Relaxed structures from a DFT study of these cases:
- the As-N pair (As on Si's site and N off-centre on a vacant Ni site) in NiSi (Pnma); MnP type structure, 96-site supercell
- As on Si's site in NiSi (Pnma); MnP type structure, 96-site supercell
- N off-centre on a vacant Ni site in NiSi (Pnma); MnP type structure, 96-site supercell

They can include metastable forms, forms that only their symmetry keeps from distorting, and reference structures, such as a clean host or a free molecule. Many lattices were held, and may come from another functional. Learned potentials proposed many of the starting structures, and made any amorphous part.

A supercell with As in place of Si and N in place of Ni (1 As, 1 N, 47 Ni and 47 Si atoms), relaxed in r2SCAN:
96
Lattice="0 0 -11.1399 0 -10.0301 -5.5699 -10.2255 0 -5.5699" pbc="T T T"
Ni -10.172 -9.194 -21.215
Si -9.306 -9.187 -19.025
Si -9.326 -5.833 -19.028
Ni -7.726 -7.502 -18.438
Ni -5.17 -7.486 -17.751
Si -6.772 -9.178 -17.187
Si -6.778 -5.849 -17.161
Si -3.467 -7.5 -16.251
Si -8.627 -7.551 -16.231
Si -8.581 -4.178 -16.245
Si -8.454 -0.829 -16.146
Ni -5.097 -9.129 -15.668
Ni -10.181 -5.855 -15.661
Ni -5.081 -5.843 -15.663
Ni -10.157 -2.502 -15.638
Ni -7.626 -9.189 -14.986
Ni -2.51 -9.221 -15.042
Ni -7.647 -5.865 -14.974
Ni -2.5 -5.832 -14.985
Ni -7.6 -2.546 -14.951
Si -6.036 -7.501 -14.383
Si -0.903 -7.524 -14.408
Si -6.035 -4.198 -14.375
Si -6.051 -0.811 -14.423
Si -9.255 -9.211 -13.456
Si -4.186 -9.188 -13.478
Si -9.332 -5.88 -13.455
Si -4.18 -5.837 -13.472
Si -9.307 -2.513 -13.448
As -4.151 -2.499 -13.438
Ni -7.71 -7.515 -12.874
Ni -2.586 -7.514 -12.916
Ni -7.732 -4.197 -12.866
Ni -7.697 -0.842 -12.869
Ni -2.557 -4.148 -12.846
Ni -5.153 -7.505 -12.217
Ni -0.049 -7.524 -12.198
Ni -5.181 -4.214 -12.172
Ni -0.037 -4.126 -12.196
Ni -5.151 -0.806 -12.198
Si -6.722 -9.167 -11.598
Si -1.646 -9.178 -11.62
Si -6.773 -5.852 -11.596
Si -1.621 -5.841 -11.623
Si -6.792 -2.526 -11.593
Si -1.599 -2.435 -11.617
Si -8.587 -7.526 -10.684
Si -3.476 -7.465 -10.742
Si -8.629 -4.158 -10.652
Si -3.467 -4.2 -10.671
Si -8.575 -0.832 -10.672
Si -3.675 -0.836 -10.502
Ni -5.051 -9.182 -10.087
Ni -10.184 -5.857 -10.096
Ni -5.081 -5.847 -10.099
Ni -5.105 -2.569 -10.085
Ni -0.018 -9.318 -10.007
Ni -2.552 -9.079 -9.472
Ni -2.507 -2.48 -9.47
Ni -7.603 -9.142 -9.382
Ni -7.639 -5.852 -9.407
Ni -2.498 -5.869 -9.415
Ni -7.634 -2.51 -9.407
Si -0.903 -7.556 -8.823
Si -6.013 -7.508 -8.801
Si -6.042 -4.201 -8.809
Si -0.896 -4.18 -8.84
Si -6.006 -0.834 -8.839
Si -0.886 -0.833 -8.813
Si -4.2 -9.166 -7.89
Si -4.175 -5.873 -7.907
Si -9.26 -2.483 -7.876
Si -4.189 -2.516 -7.903
Ni -2.583 -4.19 -7.355
Ni -2.587 -7.594 -7.288
Ni -7.714 -4.186 -7.301
Ni -7.635 -0.834 -7.285
Ni -2.598 -0.833 -7.319
Ni -0.047 -7.585 -6.626
Ni -5.155 -4.209 -6.646
Ni -0.047 -4.186 -6.629
Ni -5.127 -0.832 -6.622
Ni -0.05 -0.83 -6.612
Ni -9.977 -0.824 -6.53
Si -1.633 -9.288 -6.066
Si -1.627 -5.877 -6.065
Si -1.633 -2.522 -6.067
Si -6.722 -2.533 -6.032
Si -3.467 -4.245 -5.191
Si -3.445 -0.83 -5.078
Ni -5.065 -2.519 -4.524
Ni -0.015 -2.378 -4.431
Ni -2.53 -2.629 -3.94
Si -0.885 -4.157 -3.26
Si -1.344 -0.832 -3.158
N -1.64 -0.854 -1.378

A supercell with As in place of Si and N in place of Ni (1 As, 1 N, 47 Ni and 47 Si atoms), relaxed in r2SCAN:
96
Lattice="0 0 -11.1399 0 -10.0301 -5.5699 -10.2255 0 -5.5699" pbc="T T T"
Ni -10.178 -9.178 -21.225
Si -9.308 -9.2 -19.028
Si -9.261 -5.824 -19.012
Ni -7.708 -7.524 -18.446
Ni -5.17 -7.498 -17.768
Si -6.761 -9.2 -17.196
Si -6.771 -5.815 -17.178
Si -3.494 -7.49 -16.254
Si -8.559 -7.502 -16.245
Si -8.643 -4.161 -16.233
Si -8.643 -0.854 -16.233
Ni -10.161 -9.168 -15.655
Ni -5.081 -9.174 -15.7
Ni -10.178 -5.867 -15.655
Ni -5.081 -5.769 -15.64
N -6.066 -2.508 -15.326
Ni -7.613 -9.189 -14.983
Ni -2.509 -9.154 -14.994
Ni -2.501 -5.86 -14.968
Ni -7.63 -5.799 -14.98
Ni -7.936 -2.508 -14.879
Si -6.039 -7.492 -14.415
Si -0.894 -7.514 -14.374
Si -6.074 -4.097 -14.437
Si -6.074 -0.918 -14.437
Si -4.193 -9.124 -13.536
Si -4.203 -5.873 -13.461
Si -9.308 -5.845 -13.458
Si -9.261 -9.221 -13.443
Si -9.45 -2.508 -13.354
As -4.008 -2.508 -13.397
Ni -7.708 -7.521 -12.876
Ni -2.585 -7.513 -12.878
Ni -7.724 -4.165 -12.855
Ni -7.724 -0.85 -12.855
Ni -2.552 -4.257 -12.845
Ni -2.552 -0.758 -12.845
Ni -5.17 -7.547 -12.198
Ni -0.023 -7.517 -12.191
Ni -5.164 -4.168 -12.23
Ni -0.04 -4.181 -12.198
Ni -5.164 -0.847 -12.23
Si -6.771 -9.23 -11.608
Si -1.649 -9.177 -11.587
Si -1.625 -5.882 -11.584
Si -6.761 -5.845 -11.627
Si -6.782 -2.508 -11.572
Si -1.662 -2.508 -11.605
Si -3.494 -7.555 -10.684
Si -8.559 -7.543 -10.675
Si -8.59 -4.188 -10.662
Si -3.48 -4.197 -10.664
Si -8.59 -0.827 -10.662
Si -3.48 -0.818 -10.664
Ni -5.081 -9.276 -10.07
Ni -10.161 -5.877 -10.085
Ni -5.081 -5.871 -10.13
Ni -10.192 -2.508 -10.089
Ni -5.071 -2.508 -10.077
Ni -0.037 -2.508 -10.063
Ni -7.63 -9.246 -9.41
Ni -2.501 -9.185 -9.398
Ni -7.613 -5.856 -9.413
Ni -2.509 -5.891 -9.424
Ni -7.616 -2.508 -9.39
Ni -2.543 -2.508 -9.4
Si -6.039 -7.553 -8.845
Si -0.894 -7.531 -8.804
Si -6.023 -4.2 -8.834
Si -0.943 -4.213 -8.817
Si -6.023 -0.816 -8.834
Si -0.943 -0.802 -8.817
Si -4.193 -5.921 -7.966
Si -4.203 -9.172 -7.891
Si -9.326 -2.508 -7.894
Si -4.21 -2.508 -7.826
Ni -2.585 -7.532 -7.308
Ni -2.613 -4.208 -7.318
Ni -2.613 -0.807 -7.318
Ni -7.651 -4.041 -7.215
Ni -7.651 -0.974 -7.215
Ni -5.116 -4.315 -6.696
Ni -5.116 -0.7 -6.696
Ni -0.023 -7.528 -6.621
Ni -0.071 -4.22 -6.594
Ni -0.071 -0.795 -6.594
Si -1.656 -2.508 -6.073
Si -1.625 -9.163 -6.014
Si -1.649 -5.868 -6.017
Si -6.286 -2.508 -5.966
Si -3.467 -4.198 -5.136
Si -3.467 -0.817 -5.136
Ni -2.495 -2.508 -3.923
Si -0.885 -4.203 -3.258
Si -0.885 -0.812 -3.258
Ni -0.04 -0.834 -1.058

A supercell with As in place of Si and N in place of Ni (1 As, 1 N, 47 Ni and 47 Si atoms), relaxed in r2SCAN:
96
Lattice="0 0 -11.1399 0 -10.0301 -5.5699 -10.2255 0 -5.5699" pbc="T T T"
Ni -10.162 -9.163 -21.224
Si -9.27 -9.215 -19.016
Si -9.31 -5.845 -19.031
Ni -7.707 -7.521 -18.452
Ni -5.169 -7.529 -17.771
Si -6.762 -9.222 -17.182
Si -6.768 -5.848 -17.194
Si -8.564 -7.556 -16.252
Si -3.497 -7.543 -16.254
Si -8.59 -4.192 -16.234
Si -8.59 -0.823 -16.234
Ni -10.182 -9.186 -15.659
Ni -10.162 -5.882 -15.654
Ni -5.082 -5.847 -15.702
Ni -10.189 -2.508 -15.652
Ni -5.08 -9.266 -15.646
Ni -7.623 -9.251 -14.981
Ni -2.497 -9.164 -14.965
Ni -7.627 -5.876 -14.99
Ni -2.519 -5.873 -14.998
Ni -7.618 -2.508 -14.967
Si -6.036 -7.547 -14.421
Si -0.895 -7.516 -14.375
Si -6.068 -4.216 -14.421
Si -6.068 -0.799 -14.421
Si -9.31 -9.2 -13.461
Si -4.2 -9.179 -13.47
Si -4.204 -5.913 -13.524
Si -9.322 -2.508 -13.462
Si -9.27 -5.83 -13.446
As -4.182 -2.508 -13.422
Ni -7.707 -7.524 -12.882
Ni -2.589 -7.523 -12.879
Ni -2.595 -4.227 -12.852
Ni -2.595 -0.788 -12.852
Ni -7.659 -4.058 -12.79
Ni -7.659 -0.957 -12.79
Ni -5.169 -7.516 -12.201
Ni -0.028 -7.528 -12.191
Ni -5.135 -4.297 -12.245
Ni -0.071 -4.213 -12.163
Ni -5.135 -0.718 -12.245
Si -6.768 -9.197 -11.624
Si -1.629 -9.172 -11.596
Si -1.648 -5.873 -11.575
Si -6.762 -5.824 -11.612
Si -1.657 -2.508 -11.589
Si -6.395 -2.508 -11.463
Si -8.564 -7.49 -10.682
Si -3.497 -7.502 -10.685
Si -8.638 -4.164 -10.665
Si -8.638 -0.851 -10.665
Si -3.476 -4.19 -10.649
Si -3.476 -0.825 -10.649
Ni -5.082 -9.198 -10.132
Ni -10.182 -5.86 -10.089
Ni -5.08 -5.779 -10.076
N -6.026 -2.508 -9.701
Ni -7.627 -9.169 -9.42
Ni -2.519 -9.173 -9.428
Ni -2.497 -5.881 -9.395
Ni -7.623 -5.795 -9.411
Ni -2.52 -2.508 -9.414
Ni -7.916 -2.508 -9.318
Si -6.036 -7.498 -8.851
Si -0.895 -7.529 -8.805
Si -0.887 -4.202 -8.834
Si -6.043 -4.104 -8.837
Si -6.043 -0.911 -8.837
Si -0.887 -0.813 -8.834
Si -4.204 -9.132 -7.954
Si -4.2 -5.866 -7.9
Si -9.444 -2.508 -7.795
Si -3.994 -2.508 -7.74
Ni -2.589 -7.522 -7.309
Ni -7.73 -4.177 -7.288
Ni -2.564 -4.246 -7.316
Ni -7.73 -0.838 -7.288
Ni -2.564 -0.769 -7.316
Ni -5.158 -4.149 -6.689
Ni -5.158 -0.866 -6.689
Ni -0.028 -7.517 -6.621
Ni -0.034 -4.184 -6.632
Ni -0.034 -0.831 -6.632
Si -1.651 -2.508 -6.076
Si -1.648 -9.172 -6.005
Si -1.629 -5.874 -6.026
Si -6.785 -2.508 -6.031
Si -3.471 -4.191 -5.143
Si -3.471 -0.824 -5.143
Ni -5.084 -2.508 -4.547
Ni -0.03 -2.508 -4.503
Ni -2.515 -2.508 -3.875
Si -0.937 -4.214 -3.244
Si -0.937 -0.801 -3.244
Ni -0.071 -0.802 -1.023

A supercell with As in place of Si and N in place of Ni (1 As, 1 N, 47 Ni and 47 Si atoms), relaxed in r2SCAN:
96
Lattice="0 0 -11.1399 0 -10.0301 -5.5699 -10.2255 0 -5.5699" pbc="T T T"
Ni -10.164 -9.168 -21.222
Si -9.298 -9.189 -19.024
Si -9.284 -5.878 -19.044
Ni -7.697 -7.593 -18.432
Ni -5.154 -7.566 -17.762
Si -6.727 -9.278 -17.207
Si -6.741 -5.874 -17.206
Si -8.577 -7.517 -16.264
Si -8.588 -4.252 -16.316
Si -3.468 -7.523 -16.242
Si -8.577 -0.829 -16.186
Ni -10.209 -9.132 -15.667
Ni -10.191 -5.864 -15.67
Ni -5.071 -5.842 -15.665
Ni -5.052 -9.195 -15.641
Ni -10.161 -2.528 -15.649
Ni -7.622 -9.227 -15.046
Ni -7.62 -5.858 -14.993
Ni -2.527 -5.841 -14.974
Ni -7.679 -2.637 -15.049
Ni -2.473 -9.148 -14.941
Si -6.01 -7.527 -14.412
Si -0.899 -7.502 -14.366
Si -6.054 -4.172 -14.421
Si -6.567 -0.824 -14.311
Si -9.299 -9.187 -13.477
Si -4.188 -9.189 -13.454
Si -9.288 -5.828 -13.476
Si -4.222 -5.84 -13.459
Si -9.299 -2.508 -13.451
As -4.131 -2.471 -13.451
Ni -7.698 -7.516 -12.923
Ni -2.615 -7.499 -12.868
Ni -2.585 -4.207 -12.86
Ni -7.701 -4.107 -12.859
Ni -2.501 -0.799 -12.834
N -6.729 -0.839 -12.52
Ni -5.164 -7.53 -12.199
Ni -0.056 -7.503 -12.185
Ni -0.038 -4.204 -12.218
Ni -5.168 -4.143 -12.185
Ni -4.849 -0.788 -12.048
Si -6.76 -9.179 -11.617
Si -1.664 -9.176 -11.614
Si -1.661 -5.858 -11.587
Si -6.736 -5.828 -11.637
Si -1.597 -2.532 -11.585
Si -6.742 -2.42 -11.623
Si -8.588 -7.451 -10.758
Si -3.52 -7.557 -10.655
Si -8.575 -4.199 -10.678
Si -3.469 -4.178 -10.663
Si -8.78 -0.835 -10.536
Si -3.324 -0.832 -10.542
Ni -5.07 -5.855 -10.095
Ni -10.189 -5.845 -10.099
Ni -10.205 -2.569 -10.095
Ni -5.058 -2.507 -10.067
Ni -5.142 -9.359 -9.986
Ni -7.676 -9.045 -9.48
Ni -7.627 -2.474 -9.469
Ni -2.517 -9.197 -9.414
Ni -7.607 -5.874 -9.419
Ni -2.526 -5.86 -9.405
Ni -2.473 -2.552 -9.371
Si -6.006 -7.561 -8.827
Si -0.927 -7.507 -8.814
Si -6.017 -4.178 -8.84
Si -0.893 -4.199 -8.802
Si -6.004 -0.837 -8.81
Si -0.881 -0.833 -8.827
Si -4.141 -9.189 -7.876
Si -4.218 -5.872 -7.891
Si -9.303 -2.511 -7.905
Si -4.189 -2.515 -7.882
Ni -2.594 -7.508 -7.301
Ni -7.701 -4.189 -7.35
Ni -2.611 -4.21 -7.308
Ni -7.714 -0.834 -7.306
Ni -2.579 -0.832 -7.311
Ni -0.04 -7.494 -6.65
Ni -5.165 -4.182 -6.632
Ni -0.048 -4.202 -6.615
Ni -5.169 -0.834 -6.616
Ni -0.028 -0.833 -6.641
Si -6.765 -2.523 -6.054
Si -1.654 -2.526 -6.063
Si -1.603 -9.151 -6.016
Si -1.657 -5.849 -6.022
Si -3.503 -4.161 -5.116
Si -3.457 -0.833 -5.129
Ni -5.16 -2.356 -4.442
Ni -2.492 -2.517 -3.885
Si -0.885 -0.83 -3.271
Si -0.916 -4.206 -3.243
Ni -0.01 -0.835 -1.049
